Calculated properties

crystal & space group & case & method & remark & result \\
\hline
Pt$_6$CuSb & Fm$\bar{3}$m, No. 225 & $\mathrm{Ge_{Sb}}$ defect, 1 in 4 & DFT (r2SCAN) & - & near-Fermi-level density of states (DOS, window half-width ≈ 0.4 eV) 0.697 states/eV per atom \\
Ti5Sn3 & P63/mcm & Ge substituting for Sn, 1 in 12 & DFT-PBEsol & - & near-Fermi-level density of states (DOS, window half-width ≈ 0.4 eV) 0.901 states/eV per atom \\
LaYCu$_2$ & Fm$\bar{3}$m, No. 225 & - & DFT (r2SCAN) & - & near-Fermi-level density of states (DOS, window half-width ≈ 0.4 eV) 0.762 states/eV per atom \\
Zr$_3$IrRh$_2$Zn$_3$ & P31m, No. 157 & $\mathrm{N_{i}}$[0] defect, 27-atom cell & TASK & - & near-Fermi-level density of states (DOS, window half-width ≈ 0.4 eV) 0.597 states/eV per atom \\
BaCo$_2$S$_3$ & Cmcm, No. 63 & $\mathrm{I_{S}}$ defect (4-fold site), 1 in 12 & DFT-PBEsol & - & near-Fermi-level density of states (DOS, window half-width ≈ 0.4 eV) 0.792 states/eV per atom; degree of spin polarisation around E$_F$ -2.06 %; total spin magnetic moment of the cell 8.362 Bohr magnetons; max. atomic spin moment m$_s$ 1.117 Bohr magnetons \\
MnFe3PdNi & Pm & Au substituting for Pd, 1 in 6 & DFT (r2SCAN) & - & near-Fermi-level density of states (DOS, window half-width ≈ 0.4 eV) 0.661 states/eV per atom; degree of spin polarisation around E$_F$ -59.54 % \\
BaAg3In4 & P4/mmm & Cs substituting for Ba, 1 in 4 & hybrid DFT (HSE06) & - & near-Fermi-level density of states (DOS, window half-width ≈ 0.4 eV) 0.381 states/eV per atom \\
AcCoOsO$_6$ & P312, No. 149 & $\mathrm{H_{i}}$[0] defect, 27-atom cell & hybrid DFT (HSE06) & - & near-Fermi-level density of states (DOS, window half-width ≈ 0.4 eV) 0.069 states/eV per atom; degree of spin polarisation around E$_F$ 98.32 %; total spin magnetic moment of the cell 7 Bohr magnetons; max. atomic spin moment m$_s$ 1.628 Bohr magnetons \\
ScHfZr$_6$ & Amm2, No. 38 & $\mathrm{V_{Sc}}$[0] defect, 32-atom cell & DFT (r2SCAN) & - & near-Fermi-level density of states (DOS, window half-width ≈ 0.4 eV) 0.966 states/eV per atom \\
HfZrCTe & P6$_3$mc, No. 186 & - & r2SCAN+SOC & - & near-Fermi-level density of states (DOS, window half-width ≈ 0.4 eV) 0.248 states/eV per atom \\
HfZr$_5$Al$_6$ & Ima2, No. 46 & far pair & DFT-PBEsol & - & near-Fermi-level density of states (DOS, window half-width ≈ 0.4 eV) 0.795 states/eV per atom; pair interaction energy (negative = attractive) 0.003 eV \\
MnPdTe & R3m, No. 160 & $\mathrm{Cd_{Mn}}$ defect, 1 in 8 & vdW-DF2 & - & near-Fermi-level density of states (DOS, window half-width ≈ 0.4 eV) 0.375 states/eV per atom; degree of spin polarisation around E$_F$ -18.10 %; total spin magnetic moment of the cell 4.838 Bohr magnetons; max. atomic spin moment m$_s$ 4.005 Bohr magnetons \\
Ca2Pd3Zn & R-3m & - & DFT-PBEsol & - & near-Fermi-level density of states (DOS, window half-width ≈ 0.4 eV) 0.342 states/eV per atom \\
LaVN$_2$ & P3$_1$, No. 144 & $\mathrm{O_{N}}$ defect, 1 in 18 & DFT-PBEsol & - & near-Fermi-level density of states (DOS, window half-width ≈ 0.4 eV) 0.638 states/eV per atom \\
In$_6$Sn & R$\bar{3}$, No. 148 & $\mathrm{Pb_{Sn}}$ defect, 1 in 5 & r2SCAN-L & doubtful & near-Fermi-level density of states (DOS, window half-width ≈ 0.4 eV) 0.524 states/eV per atom \\
Co$_2$Pt$_3$Ni & P$\bar{3}$, No. 147 & $\mathrm{V_{Pt}}$[0] defect, 36-atom cell & DFT-PBEsol & - & near-Fermi-level density of states (DOS, window half-width ≈ 0.4 eV) 1.192 states/eV per atom; degree of spin polarisation around E$_F$ -50.38 %; total spin magnetic moment of the cell 31.53 Bohr magnetons; max. atomic spin moment m$_s$ 1.972 Bohr magnetons \\